B1WC gives AgInTe2 (P21) (remark: doubtful: it includes the strain energy of another functional's geometry) a total energy with respect to the Pna21-ordered phase of 33.58 meV per atom.

r2SCAN gives Rh3PtCu4 (P2/m) (P = 8 GPa) a volume of 12.5 A^3/atom.

rev-vdW-DF2 predicts that LuOBiS2 (P4/nmm) has a ΔHf of -1.83 eV atom⁻¹.

HSE06 predicts that Cd2HgSSe2 (Cmc21) has a volume of 28.0 A^3/atom.

PBEsol predicts that CuAu-ordered Ga2PAs (P-4m2) (-1% biaxial strain parallel to (001)) has a calculated Eg (direct) of 1.091 eV. As measured, GaP0.5As0.5 (alloy, F-43m) has a smallest direct gap of 2.04 eV (polycrystal, 1e+17 carriers per cm³, 300 K, electroreflectance).

r2SCAN gives BaMgLa2O5 (Immm) a ΔHf of -3.38 eV atom⁻¹.

HSE06 gives Ru6PtNi2 (P-3m1) (lattice parameters set to Fe6PtNi2 values) a calculated band-gap energy of 0.00 eV.

SCAN predicts that Ba2SrCaTe4 (P2/m) has a ΔHf of -1.95 eV atom⁻¹.

LDA gives Cs2CdSnTeSe3 (Cmm2) (remark: doubtful: it includes the strain energy of another functional's geometry) a total energy with respect to the Cm-ordered phase of -0.990 meV per atom.

rVV10 predicts that C6H8N2Se2 (P2_1/c) has a ΔHf of -0.05 eV atom⁻¹.

LDA gives Nb2MnFeIr2Al2 (P-4m2) (+1.5% biaxial strain parallel to (001)) a density of states N(E) averaged over approximately EF ± 0.2 eV of 0.335 states/eV per atom, a near-EF spin polarization of 58.85 %, a largest atomic spin magnetic moment of 1.040 μB, an E(ε) − E(0) of 6.396 meV per atom and an average in-plane stress (σxx + σyy)/2 (tensile > 0) of 4.839 GPa.

LDA gives CuCr4AlSe8 (F-43m) a calculated band-gap energy of 0.00 eV.

PBE gives BaSrCoPb3 (Fddd) a cell parameter a of 9.793 Å, a b-axis lattice constant of 16.80 Å and a lattice parameter c of 19.92 Å.

r2SCAN predicts that Co2Pt7 (P-31m) (lattice parameters set to Rh2Pt7 values) has a density of states N(E) averaged over approximately EF ± 0.2 eV of 0.820 states/eV per atom, a near-EF spin polarization of -37.29 % and a largest atomic spin magnetic moment of 2.300 μB.

MACE-MPA-0 (machine-learned potential) gives Fe4CoPb2 (R-3m) a C44 of 16.80 GPa, a Poisson's ratio νH in the Hill approximation of 0.405, a speed of sound (longitudinal, polycrystalline) of 3.645 km s⁻¹, a speed of sound (shear waves, polycrystal) of 1.455 km s⁻¹ and a θD^el of 196.9 K.

LDA gives C6H9N3S2 (P21) (-1.5% biaxial strain in the (001) plane) an effective mass of electrons of 1.90 m₀.